First-principles data

1. ordered Ba₀.₅Sr₀.₅Mg (space group P4/mmm): DFT (LDA) electronic DOS in a window of about ±0.2 eV centered on the Fermi energy 0.846 states/eV per atom, average band velocity magnitude at E_F 4.043 10⁵ m/s
2. ScPt5Al2 (space group I4/mmm), on the lattice of YPt5Al2: hybrid DFT (HSE06) electronic DOS in a window of about ±0.2 eV centered on the Fermi energy 0.159 states/eV per atom
3. RhVSb (space group F4̄3m): DFT (PBEsol) electronic DOS in a window of about ±0.2 eV centered on the Fermi energy 0.916 states/eV per atom, average band velocity magnitude at E_F 1.522 10⁵ m/s, degree of spin polarisation around E_F 99.62 %, largest local spin magnetic moment μ_spin 1.065 Bohr magnetons
4. CSi₇ (space group R3m): DFT (PBEsol) electronic DOS in a window of about ±0.2 eV centered on the Fermi energy 0.098 states/eV per atom
5. CrZnO₃ (space group R3̄): DFT (PBEsol) electronic DOS in a window of about ±0.2 eV centered on the Fermi energy 0.595 states/eV per atom, degree of spin polarisation around E_F 100 %, arithmetic mean of the Voigt and Reuss shear moduli 34.68 GPa, VRH-averaged elastic modulus E 98.04 GPa, stiffness matrix element C11 313.6 GPa, stiffness matrix element C12 166.7 GPa
6. ordered Mg₀.₅Zn₀.₅Zr₂ (space group P4/mmm): DFT (PBEsol) electronic DOS in a window of about ±0.2 eV centered on the Fermi energy 1.035 states/eV per atom, arithmetic mean of the Voigt and Reuss shear moduli 18.46 GPa, VRH-averaged elastic modulus E 50.44 GPa, stiffness matrix element C11 101.8 GPa, stiffness matrix element C12 37.24 GPa, stiffness matrix element C13 80.88 GPa
7. PtPd₂Ta (space group P4/mmm): r2SCAN+SOC electronic DOS in a window of about ±0.2 eV centered on the Fermi energy 1.225 states/eV per atom
8. In₂Ag₂MgLa (space group P3̄m1), in the SrMgAg₂In₂ lattice: DFT (r2SCAN) electronic DOS in a window of about ±0.2 eV centered on the Fermi energy 0.568 states/eV per atom, polarization-averaged intraband plasma energy 4.671 eV, in-plane Drude plasma frequency 4.952 eV, unscreened plasma frequency along c 4.052 eV, ρ_0λ averaged over transport directions 14.48 10⁻¹⁶ Ω m², ab-plane ρ × λ 13.22 10⁻¹⁶ Ω m²
9. InGe (space group Fd3̄m): DFT (LDA) electronic DOS in a window of about ±0.2 eV centered on the Fermi energy 0.511 states/eV per atom
10. SrZnInGa2 (space group Imm2): optB88-vdW electronic DOS in a window of about ±0.2 eV centered on the Fermi energy 0.336 states/eV per atom
11. CuAg₂Mo₂ (space group I4mm), under uniaxial strain of +0.8% in the [001] direction: DFT (LDA) electronic DOS in a window of about ±0.2 eV centered on the Fermi energy 0.710 states/eV per atom
12. Cu₅Pd₃ (space group Cmmm), under uniaxial strain of +2.4% in the [001] direction: HSEsol (remark: doubtful: it relaxed to a cell whose proportions differ from the given one's by over 8%) electronic DOS in a window of about ±0.2 eV centered on the Fermi energy 0.224 states/eV per atom, E(ε) − E(0) -1.823 meV/atom, uniaxial stress (tension positive) -1.916 GPa
13. α-AuTi, under uniaxial strain of +1.6% in the [001] direction: DFT (r2SCAN) electronic DOS in a window of about ±0.2 eV centered on the Fermi energy 0.497 states/eV per atom, average band velocity magnitude at E_F 4.513 10⁵ m/s, E(ε) − E(0) 1.535 meV/atom, uniaxial stress (tension positive) 1.772 GPa
14. ZnScCd₂ (space group F4̄3m): hybrid DFT (HSE06) electronic DOS in a window of about ±0.2 eV centered on the Fermi energy 0.302 states/eV per atom, average band velocity magnitude at E_F 8.439 10⁵ m/s
15. Al₂InFe (space group I4/mmm): hybrid DFT (HSE06) electronic DOS in a window of about ±0.2 eV centered on the Fermi energy 0.178 states/eV per atom, degree of spin polarisation around E_F 62.88 %, largest local spin magnetic moment μ_spin 3.180 Bohr magnetons
16. SmKSe₂ (space group R3̄m), at 1 GPa: PBEsol+U electronic DOS in a window of about ±0.2 eV centered on the Fermi energy 1.172 states/eV per atom, average band velocity magnitude at E_F 1.393 10⁵ m/s, degree of spin polarisation around E_F 68.64 %, largest local spin magnetic moment μ_spin 5.320 Bohr magnetons
17. VWS4 (space group Amm2), on the lattice of NbWS4: BEEF-vdW electronic DOS in a window of about ±0.2 eV centered on the Fermi energy 0.268 states/eV per atom, degree of spin polarisation around E_F -72.61 %, largest local spin magnetic moment μ_spin 0.940 Bohr magnetons
18. MoPt4 (space group I4/m), +1% biaxial strain in the (001) plane: mBEEF electronic DOS in a window of about ±0.2 eV centered on the Fermi energy 0.878 states/eV per atom, E(ε) − E(0) 3.490 meV/atom, average of the two in-plane principal stresses (tension taken as positive) 3.916 GPa
19. NbTiCN (space group I4̄m2): DFT (LDA) electronic DOS in a window of about ±0.2 eV centered on the Fermi energy 0.376 states/eV per atom
20. In₃MgBa₂ (space group Cm), ε_biax = +0.75% in the (001) plane: mBEEF electronic DOS in a window of about ±0.2 eV centered on the Fermi energy 0.495 states/eV per atom
21. Y3AgAl5 (space group P-62m): DFT (LDA) electronic DOS in a window of about ±0.2 eV centered on the Fermi energy 0.363 states/eV per atom
22. SnIrNiTi (space group I4̄m2), in the TiIrRhSn lattice: r2SCAN+rVV10 (remark: doubtful: the average over energy may be far from the value at the Fermi level itself, and can even change the other way) electronic DOS in a window of about ±0.2 eV centered on the Fermi energy 0.264 states/eV per atom, average band velocity magnitude at E_F 2.462 10⁵ m/s, degree of spin polarisation around E_F 39.25 %
23. Co₃RhRu₂Ta₂ (space group C2/m): r2SCAN+SOC electronic DOS in a window of about ±0.2 eV centered on the Fermi energy 0.866 states/eV per atom
24. Pd₂Si₃ (space group P6₃/mmc), under uniaxial strain of +2.4% in the [0001] direction: rev-vdW-DF2 electronic DOS in a window of about ±0.2 eV centered on the Fermi energy 0.308 states/eV per atom, E(ε) − E(0) 4.898 meV/atom, uniaxial stress (tension positive) 3.651 GPa
25. NaO₃ (space group P2₁), at 20 GPa: hybrid DFT (HSE06) (remark: doubtful: the cell's symmetry or starting geometry may have kept it from a lower structure) electronic DOS in a window of about ±0.2 eV centered on the Fermi energy 0.258 states/eV per atom
26. InAuPd (space group Imma), in the NiAuIn lattice: LDA (VWN) electronic DOS in a window of about ±0.2 eV centered on the Fermi energy 0.340 states/eV per atom
27. Ag5Sn (space group C2): DFT (r2SCAN) electronic DOS in a window of about ±0.2 eV centered on the Fermi energy 0.277 states/eV per atom
28. Ga7Al (space group P-6m2): WC electronic DOS in a window of about ±0.2 eV centered on the Fermi energy 0.385 states/eV per atom
29. ZnAgAu₂ (space group P4/mmm): hybrid DFT (HSE06) electronic DOS in a window of about ±0.2 eV centered on the Fermi energy 0.233 states/eV per atom, average band velocity magnitude at E_F 12.90 10⁵ m/s
30. TiSe₃ (space group P2₁/m), +3.6% shear, axes [010] and [100]: DFT (LDA) electronic DOS in a window of about ±0.2 eV centered on the Fermi energy 0.190 states/eV per atom, E(ε) − E(0) 1.855 meV/atom, shear stress σ_s 0.841 GPa
31. MgY2ScP (space group P4/mmm): DFT (PBEsol) electronic DOS in a window of about ±0.2 eV centered on the Fermi energy 1.155 states/eV per atom, arithmetic mean of the Voigt and Reuss shear moduli 38.39 GPa, VRH-averaged elastic modulus E 95.27 GPa, stiffness matrix element C11 150.6 GPa, stiffness matrix element C12 10.98 GPa, stiffness matrix element C13 20.72 GPa
32. AlV₅ (space group Cmmm), at 10 GPa: hybrid DFT (HSE06) electronic DOS in a window of about ±0.2 eV centered on the Fermi energy 0.562 states/eV per atom